Computed values

compound  symmetry  system  functional  result
Al₃Nb  No. 139  one S atom captured by the Nb monovacancy, nearest neighbors of S: 8 Al  DFT-r2SCAN  shortest S-Al distance 2.36 Å; distance of S from the nearest ideal Nb site (a vacated one) 1.01 Å
AlN₂Ti  No. 141  sulfur in an interstitial position, S replaces N and the displaced N goes off-lattice (lowest-energy site), neighbours 3 Al/3 Ti/2 N  DFT-r2SCAN  shortest S-Al distance 2.22 Å; shortest S-Ti distance 2.28 Å; shortest S-N distance 2.84 Å; distance of S from the nearest ideal N site (a vacated one) 0.08 Å